DFT results

compound; space group; system; method; remark; result
the Au vacancy on Al-terminated fluorite AuAl2(111); -; ideal cut, lowest-energy termination; RPBE; "the same calculation in r2SCAN missed its lab check on pure metals' adatoms; its lowest form is Al vacancy plus Al on Au's site; a lower path may exist; this ideal face wouldn't be stable in equilibrium"; "barrier height for migration 1.12 eV; ΔEf + ΔEm for diffusive transport, stoichiometric crystal at 300 °C 1.96 eV; saddle-point energy relative to the unreconstructed defect 0.42 eV"
W (tungsten); -; V_W-mediated Sn_W diffusion, path: the lowest for long-range travel; PBEsol; -; barrier height for migration 2.22 eV
cubic RuAl (ruthenium aluminide); #221; vacancy-assisted Pt migration, replacing aluminum, with an aluminum-site vacancy as its partner; PBEsol on r2SCAN geometries; "not checked against measurements; a lower, disordered structure isn't counted; a structure wasn't relaxed in its final electronic state; an upper bound; activation energies built on it missed their lab check"; "migration barrier in all three dimensions 3.70 eV; peak energy of the highest impurity–vacancy exchange step, measured from the most strongly bound impurity–vacancy pair 1.61 eV"
cubic TiN (titanium mononitride); #225; vacancy-assisted Si migration, replacing titanium, with a titanium-site vacancy as its partner; optB86b-vdW on r2SCAN geometries; "not checked against measurements; activation energies built on it missed their lab check"; "migration barrier in all three dimensions 3.70 eV; peak energy of the highest impurity–vacancy exchange step, measured from the most strongly bound impurity–vacancy pair 1.64 eV"
Nb_ad on Al-terminated D0_22-Al₃Nb(101); -; ideal bulk truncation, energetically most favorable termination; PBEsol; "the same calculation in r2SCAN missed its lab check on pure metals' adatoms; its lowest form is Nb on Al's site plus Al adatom; a lower path may exist; this ideal face wouldn't be stable in equilibrium"; "migration barrier across [010] 2.18 eV; Ea of diffusion ⊥ [010], formation energy included, stoichiometric crystal at 300 °C 3.08 eV; E_saddle (⊥ [010], relative to the unreconstructed defect) 1.22 eV"
monoclinic InGaZnO₄ (IGZO); #10; interstitial Mg diffusion, with its cations ordered, path: the lowest for long-range travel along one line, charge +2; r2SCAN; not checked against measurements; "barrier height for migration 0.99 eV; migration volume (positive if pressure raises the barrier) -1.1 Å3; dE_m/dε for in-plane biaxial strain, (001) plane (ε > 0 in tension) -60 meV/%; slope of the hopping barrier versus tensile strain for uniaxial loading along [100] -52 meV/%"
surface Si vacancy on C40-NbSi₂(112̄0) with Nb/Si termination; -; ideal bulk truncation, energetically most favorable termination; PBEsol; "the same calculation in r2SCAN missed its lab check on pure metals' adatoms; its lowest form is Si vacancy plus Si on Nb's site plus Nb on Si's site; a lower path may exist; this ideal face wouldn't be stable in equilibrium"; "migration barrier across [001] 1.38 eV; Ea of diffusion ⊥ [001], formation energy included, stoichiometric crystal at 300 °C 2.77 eV; migration energy barrier Em across [001] with respect to the path's lowest metastable configuration 1.24 eV"
hexagonal Ti₅Si₃ (pentatitanium trisilicide); #193; interstitial Li diffusion; r2SCAN; not checked against measurements; "activation energy for migration in the [001] direction 0.20 eV; migration barrier in all three dimensions 2.21 eV; dissolution energy of Li at the rate-limiting saddle point (reference: bulk lithium) 2.18 eV"
Au (gold); -; V_Au-mediated Ag_Au diffusion, path: the lowest for long-range travel; PBEsol; -; barrier height for migration 0.65 eV
rock-salt TiC; Fm-3m; H migration by the interstitial mechanism, path: the lowest for long-range travel; RPBE; not checked against measurements; "barrier height for migration 0.50 eV; migration volume (positive if pressure raises the barrier) -1.2 Å3; dE_m/dε for in-plane biaxial strain, (001) plane (ε > 0 in tension) 28 meV/%; slope of the hopping barrier versus tensile strain for uniaxial loading along [100] 11 meV/%"
Co vacancy on Si-terminated fluorite CoSi2(111); -; ideal bulk truncation, energetically most favorable termination; r2SCAN; "this method missed its lab check on pure metals' adatoms; the saddle point is unconfirmed; this ideal face wouldn't be stable in equilibrium"; barrier height for migration 1.28 eV
the Ni adatom on Al-terminated D513 Ni2Al3(10-10); -; ideal cut, lowest-energy termination; PBEsol; "the same calculation in r2SCAN missed its lab check on pure metals' adatoms; a lower form of the defect may exist"; "hopping barrier along [010] 1.15 eV; ΔEf + ΔEm for diffusive transport along [010], stoichiometric crystal at 300 °C 2.21 eV; migration barrier across [010] 1.38 eV; Ea of diffusion ⊥ [010], formation energy included, stoichiometric crystal at 300 °C 2.44 eV; migration energy barrier Em across [010] with respect to the path's lowest metastable configuration 0.70 eV"
MgO (magnesia); -; V_Mg-mediated Ni_Mg diffusion, path: the lowest for long-range travel, charge -2; r2SCAN; not checked against measurements; barrier height for migration 2.05 eV
diffusion of the Al self-interstitial in bulk IrAl; -; -; PBEsol; the same calculation in r2SCAN missed its lab check; migration energy (Em) 0.51 eV
orthorhombic ZrSi₂ (zirconium disilicide); #63; Zr_Si-V_Si pair; r2SCAN; this method missed its lab check on diffusion in compounds; "migration energy along the c axis 2.04 eV; activation enthalpy for diffusion parallel to c, ΔHf + ΔHm, at stoichiometry and 300 °C 6.43 eV"
4H-silicon carbide; -; interstitial Ca diffusion, path: the lowest for long-range travel within one plane, charge +2; r2SCAN; not checked against measurements; barrier height for migration 2.77 eV
cubic HfC (hafnium monocarbide); #225; vacancy-assisted Cu migration, replacing carbon, with a carbon-site vacancy as its partner; r2SCAN; "not checked against measurements; activation energies built on it missed their lab check"; "migration barrier in all three dimensions 3.51 eV; peak energy of the highest impurity–vacancy exchange step, measured from the most strongly bound impurity–vacancy pair 1.59 eV"
cubic diamond (carbon); -; V_C-mediated Ge_C diffusion, path: the lowest for long-range travel, charge -2; HSE06; -; barrier height for migration 8.63 eV
ZrAl; Cmcm; Zr on Al's site paired with one Al vacancy; RPBE; "the same calculation in r2SCAN missed its lab check on diffusion in compounds; a lower path may exist"; "Em along b 2.12 eV; activation energy Q for diffusion ∥ b, defect formation energy plus migration barrier, stoichiometric compound at 300 °C 4.99 eV"
Rh (metallic rhodium); -; V_Rh-mediated Ni_Rh diffusion, path: the lowest for long-range travel; RPBE; -; barrier height for migration 1.49 eV
tetragonal Ti₂CN; #141; vacancy-assisted Ru migration, ordered compound, not a random alloy, X_Ti–V_Ti pair (X = migrating atom); HSE06 on r2SCAN geometries; "not checked against measurements; a hybrid on so coarse a k-mesh is unreliable in a metal; activation energies built on it missed their lab check"; migration barrier in all three dimensions 4.10 eV
hexagonal VN (vanadium mononitride); #187; vacancy-assisted Co migration, replacing vanadium, with a vanadium-site vacancy as its partner; RPBE on r2SCAN geometries; "not checked against measurements; activation energies built on it missed their lab check"; "activation energy for migration within the (001) plane 2.04 eV; upper-bound activation energy for migration in three dimensions 2.74 eV; peak energy of the highest impurity–vacancy exchange step, measured from the most strongly bound impurity–vacancy pair 1.76 eV"
tetragonal CuAl₂ (copper dialuminide); #140; vacancy-assisted Zr migration, replacing aluminum, with an aluminum-site vacancy as its partner; r2SCAN; "not checked against measurements; an upper bound; activation energies built on it missed their lab check"; "activation energy for migration within the (110) plane 2.03 eV; upper-bound activation energy for migration in three dimensions 3.06 eV; peak energy of the highest impurity–vacancy exchange step, measured from the most strongly bound impurity–vacancy pair 1.95 eV"
diffusion of the O vacancy in bulk monoclinic ZrO2; -; charge +2; r2SCAN; "not checked against measurements; no finite-size charge correction"; migration energy (Em) 0.70 eV
diffusion of the Al vacancy along the coincidence interface of Al3Sc(111) with Ru(0001); -; CSL-type match of 3:13 surface cells, in-plane rotation 16.1°, Ru strain 2.7% and 2.7%; r2SCAN; "this method missed its lab check; an idealized interface"; "migration barrier Em, [101̄] direction 0.71 eV; migration barrier Em, [1̄21̄] direction 0.71 eV; lowest activation energy for migration along the boundary minus that in the bulk -0.35 eV; migration barrier in the easiest direction minus the bulk's, plus the segregation energy -0.38 eV"
TaSi2; P6222; Ag migration by the vacancy mechanism, on Ta's site, paired with a vacancy of Ta; r2SCAN; "not checked against measurements; an upper bound; a lower path may be missing; activation energies built on it missed their lab check"; "migration barrier in all three dimensions 5.63 eV; peak energy of the highest impurity–vacancy exchange step, measured from the most strongly bound impurity–vacancy pair 3.77 eV"
Zr adatom on Al-terminated D023 Al3Zr(112); -; ideal bulk truncation, energetically most favorable termination; r2SCAN; "this method missed its lab check on pure metals' adatoms; a lower path may exist; may include the magnetism of the slab's underside; uses lower magnetic states in which it wasn't relaxed"; "migration barrier across [1̄10] 2.03 eV; Ea of diffusion ⊥ [1̄10], formation energy included, stoichiometric crystal at 300 °C 3.73 eV"
Si (silicon); -; interstitial H diffusion, path: the lowest for long-range travel, charge -1; PBEsol; -; barrier height for migration 0.34 eV
monoclinic hafnium dioxide; -; interstitial Fe diffusion, path: the lowest for long-range travel within one plane, charge 0; r2SCAN; not checked against measurements; "barrier height for migration 2.36 eV; migration volume (positive if pressure raises the barrier) 6.8 Å3"
surface Si vacancy on Si-terminated YSi(110) (CrB structure); -; ideal bulk truncation, energetically most favorable termination; PBEsol; "the same calculation in r2SCAN missed its lab check on pure metals' adatoms; a lower path may exist; uses lower magnetic states in which it wasn't relaxed; this ideal face wouldn't be stable in equilibrium"; "migration barrier across [001] 2.56 eV; Ea of diffusion ⊥ [001], formation energy included, stoichiometric crystal at 300 °C 2.98 eV"
tetragonal IrO₂ (iridium dioxide); #136; vacancy-assisted W migration, replacing iridium, with an iridium-site vacancy as its partner; HSE06 on r2SCAN geometries; "not checked against measurements; a lower path may be missing; a hybrid on so coarse a k-mesh is unreliable in a metal; activation energies built on it missed their lab check"; activation energy for migration in the [001] direction 1.81 eV
Ni; Fm-3m; Cu migration by the vacancy mechanism, path: the lowest for long-range travel, on Ni's site, paired with a vacancy of Ni; RPBE; -; barrier height for migration 1.07 eV